First-principles data

Formula; Space group; System; Method; (+1/0) CTL above the VBM [eV]; (+1/0) CTL below the CBM [eV]
Na3As; P63/mmc; H_i; HSE06; 0.74; 0.00